First-principles data

## reaction Mo(C6H6)2* + O* → Mo(C6H6)* + cyclo[CH(O)CHCHCHCHCH]* on Mo(321)
optB88-vdW//rev-vdW-DF2 results
remark: the same calculation in rev-vdW-DF2 missed its lab check; a much lower path may exist; only an estimate, as no saddle converged
activation barrier from the separately adsorbed reactants: 1.99 eV

## the reaction CH3CC* + O* → CH2CC* + OH* on Ru(0001)
rev-vdW-DF2 results
remark: this method missed its lab check
activation barrier from the separately adsorbed reactants: 1.51 eV